Computed values

silicon hopping along Si(III)–O–Si(IV) at the interface between Si(110) and SiO2 subjected to +3.2% strain (model C, crossing 13 with a 136° Si–O–Si angle) | r2SCAN (VASP, relaxed, arrangements: 3) | ΔE of the hop: 0.07 eV
B diffusing along the Si²⁺-O-Si²⁺ bridge (site 23, bond angle 148°) in model A of the Si(001)/SiO2 interface strained by -1.2% | HSE06 (VASP, on a learned potential's structure, mesh: 2) | ΔE of the hop: -0.750 eV
As hopping along Si⁰-Si¹⁺-O at a Si(110)/SiO2 interface, model B (entry 29: Si-Si 2.41 Å, Si-O-Si 133°) at -1.2% strain | HSE06 (CP2K, on relaxed structures) | ΔE of the hop: -0.360 eV
P hopping along O-Si⁴⁺-O in amorphous SiO2, model D (around 128: Si-O-Si 150° and 133°) | r2SCAN (CP2K, relaxed, force limit: 0.015) | ΔE of the hop: -1.79 eV